Computed values

Within transition-state theory on rev-vdW-DF2//r²SCAN+rVV10, the reaction Mo(CO)6 → Mo(CO)5* + CO* at a full inhibitor layer of 1-octanethiol (bound by OctSH → C8H17S* + ½ H2; 5.6 per nm²) on clean (100)-oriented TiN surface (lateral cell area 1.78 nm², under 10 Pa of gas) (remark: not checked against measurements; from a constrained structure, not a true saddle; other bonds change too; with estimated vibrations) is found to have an Arrhenius activation energy referenced to the adsorbed state at 250 °C of 8.91 eV, a log10 of the rate constant from the adsorbed state in s⁻¹ at 250 °C of -75.3 and a log10 of the fraction of impinging molecules that react at 250 °C of -90.3.
The reaction Ru(EtCp)(dmpd) → C14H19Ru* + H* (by C-H scission; Ru(EtCp)(dmpd) = (2,4-dimethylpentadienyl)(ethylcyclopentadienyl)ruthenium) at a full inhibitor layer of acetylacetone (enol) (bound by Hacac → C5H7O2* + ½ H2; 2.7 per nm²) on clean Cu(111) (1.48 nm² supercell) was studied in r²SCAN+rVV10 (remark: not checked against measurements; an unconfirmed saddle; the inhibitors move aside, over an unknown barrier), where its transition-state level, with the zero of energy at the separated reactants equals 1.50 eV, its transition-state energy relative to the adsorbed state equals 2.22 eV and its change in transition-state energy due to the inhibitor (inhibited − uninhibited, most favorable site on each) equals 1.57 eV.
The reaction Hf(NMe2)4 → C8H23HfN4* + H* (by C-H scission; Hf(NMe2)4 = tetrakis(dimethylamido)hafnium) at a full inhibitor layer of octylphosphonic acid (bound by OctPO3H2 → PC8H18O3* + ½ H2; 5.4 per nm²) on clean W(110) (lateral cell area 1.48 nm², under 10 Pa of gas) was studied in transition-state theory on rev-vdW-DF2//r²SCAN+rVV10 (remark: not checked against measurements; a surface atom is drawn up, over an unknown barrier; from a constrained structure, not a true saddle; its electronic state is in doubt; the final products' energy is unknown; with estimated vibrations), where its log10 of the net rate per site in s⁻¹ at 150 °C, for this reaction in the absence of competing ones equals -160.6, its log10 of the net rate per site in s⁻¹ at 250 °C, for this reaction in the absence of competing ones equals -131.2 and its log10 of the net rate per site in s⁻¹ at 350 °C, for this reaction in the absence of competing ones equals -111.2.
(cyclopentadienyl)indium adsorbed on amorphous HfO2 with 6.7 OH per nm² (1.19 nm² cell) was studied in transition-state theory on r²SCAN+rVV10 (remark: not checked against measurements; one patch of a glass that a learned potential made), where its Arrhenius activation energy of molecular desorption at 250 °C equals 0.75 eV, its log10 of the desorption prefactor of the molecularly adsorbed species in s⁻¹ at 250 °C equals 15.9, its base-10 logarithm of the rate constant for desorption of the intact molecule in s⁻¹ at 150 °C equals 6.9, its base-10 logarithm of the rate constant for desorption of the intact molecule in s⁻¹ at 250 °C equals 8.7, its base-10 logarithm of the rate constant for desorption of the intact molecule in s⁻¹ at 350 °C equals 9.8 and its base-10 logarithm of the rate constant for desorption of the intact molecule in s⁻¹ at 450 °C equals 10.6.
Within optB88-vdW//r²SCAN+rVV10, the reaction O-H* + MoCl5 → O-MoCl4* + HCl at a full inhibitor layer of octylphosphonic acid (bound by OctPO3H2 + OH* → PC8H18O3* + H2O; 4.1 per nm²), less one molecule per cell, on amorphous SiO2 with 4.1 OH per nm² (1.45 nm² cell) (remark: not checked against measurements; one patch of a glass that a learned potential made; the reference layer relaxed to a lower form; the slab has a lower form) is found to have an energy of the adsorbed products relative to the separated reactants of -0.93 eV.
Within ωB97M-V//r²SCAN+rVV10, the reaction Ru(tmm)(CO)3 → RuC7H6O3* (in which the surface's O-H bond parts; Ru(tmm)(CO)3 = tricarbonyl(trimethylenemethane)ruthenium) on OH-terminated hexagonal La2O3(0001) at a coverage of 10.0 OH nm⁻² (1.20 nm² supercell) (remark: not checked against measurements; the slab has a lower form; the surface has many forms, and lower ones may exist) is found to have an energy of the adsorbed products relative to the separated reactants of -0.99 eV.
Within optB88-vdW//r²SCAN+rVV10, bis(cyclopentadienyl)dimethylhafnium adsorbed on a full inhibitor layer of acetic acid (bound by AcOH → C2H3O2* + ½ H2; 7.6 per nm²), less one molecule per cell, on clean Ru(0001) (1.57 nm² supercell) (remark: not checked against measurements) is found to have a molecular adsorption energy (negative if bound) of -0.64 eV.
The reaction C5H14NSi* → CH3* + C4H11NSi* at a full inhibitor layer of (dimethylamino)trimethylsilane (bound by SiMe3(NMe2) → SiC5H14N* + ½ H2; 2.0 per nm²) on clean Co(0001) (1.47 nm² supercell) was studied in rev-vdW-DF2//r²SCAN+rVV10 (remark: r2SCAN+rVV10 missed its lab check on layers' densities and losses), where its energy barrier to reaction equals 0.93 eV.
Within transition-state theory on ωB97M-V//r²SCAN+rVV10, the reaction C8H18O3P* + H* → C8H18 + HO3P* at a full inhibitor layer of octylphosphonic acid (bound by OctPO3H2 + NH2* → PC8H18O3* + NH3; 4.3 per nm²) on amorphous Si3N4 with 4.3 NH2 and 4.3 NH per nm² (1.16 nm² cell) (remark: r2SCAN+rVV10 missed its lab check on layers' densities and losses; its edge-sharing tetrahedra may be unusually reactive; one patch of a glass that a learned potential made; other bonds change too; the slab has a lower form) is found to have a log10 of the net rate per site in s⁻¹ at 150 °C, for this reaction in the absence of competing ones of -20.7, a log10 of the net rate per site in s⁻¹ at 250 °C, for this reaction in the absence of competing ones of -14.1, a log10 of the net rate per site in s⁻¹ at 350 °C, for this reaction in the absence of competing ones of -9.7 and a log10 of the net rate per site in s⁻¹ at 450 °C, for this reaction in the absence of competing ones of -6.4.
The reaction MoOCl4 → MoOCl3* + Cl* on bare cubic TaN(100), distorted (1.54 nm² supercell) was studied in optB88-vdW//r²SCAN+rVV10 (remark: r2SCAN+rVV10 missed its lab check on barriers; a structure isn't fully relaxed; its electronic state is in doubt; other bonds change too; the ideal slab's distortion is peculiar to this cell), where its transition-state level, with the zero of energy at the separated reactants equals -6.54 eV and its largest step barrier relative to a minimum on the path equals 0.44 eV.
The reaction Ru(EtCp)* + H2 → RuH(EtCp)* + H* (with that H on an atom that held the fragment) on amorphous WO3 with 4.1 OH per nm² (a model of tungsten's native oxide), carrying the product of O-H* + Ru(EtCp)(NC4H4) → O-Ru(EtCp)* + pyrrole (1.46 nm² supercell) was studied in rev-vdW-DF2//r²SCAN+rVV10 (remark: not checked against measurements; one patch of a glass that a learned potential made; the reference surface relaxed to a lower form), where its transition-state level, with the zero of energy at the separated reactants equals 0.88 eV and its energy of the adsorbed products relative to the separated reactants equals 0.42 eV.
Within r²SCAN+rVV10, tetrakis(dimethylamido)hafnium adsorbed on a full inhibitor layer of (dimethylamino)trimethylsilane (bound by SiMe3(NMe2) → SiC5H14N* + H*; 2.7 per nm²), less one molecule per cell, on unpassivated (111)-oriented CoSi2 with a terminal Si-Co-Si trilayer (1.10 nm² supercell) is found to have a minimum Hf(molecule)–H(inhibitor) distance of 3.09 angstrom, a vertical distance of the precursor's Hf above the undisturbed layer's highest heavy atom of 0.1 angstrom and a net molecular charge in the adsorbed state (Bader partitioning) of 0.00 e.